First-principles data

| formula | system | functional | remark | result |
|---|---|---|---|---|
| aqueous conversion of [Ni(SO4)2(H2O)4]²⁻ (octahedral, triplet, ligand bound by 2 sulfuryl O) to [Ni(SO4)2(H2O)3]²⁻ (octahedral, triplet, ligand bound by 3 sulfuryl O) | balanced by liquid water; ligand, in any protonation state: sulfate | ωB97M-V/SMD//B3LYP-D4 with no outer waters | not checked against measurements | standard Gibbs energy change at 25 °C 7.6 kJ/mol |
| H solute at the Σ5 (310)[001] STGB in bcc Mo | boundary loaded with 1.27 solute atoms per nm² | DFT-r2SCAN | this method missed its lab check | segregation energy from its most stable site in bulk Mo (negative if bound) (most stable site) -0.77 eV |
| gas-phase dissociation AlMe2(OMe) → AlMe(OMe) + CH3 | - | ωB97M-V//ωB97X-D3(BJ) | not checked against measurements | bond dissociation energy at 0 K 3.62 eV |
| interstitial H near the interface of amorphous SiO2 on amorphous InGaZnO4 | 4.1 Å into the amorphous SiO2 from interface 2, bonded to 1 O at charge +1, bonded to 1 Si at charge -1 | HISS | one site in one model; a metastable level in HSE06; not converged with the cell's size; the same calculation in HSE06 missed its lab check | transition level above valence band of amorphous InGaZnO4 (0/-1) 2.95 eV |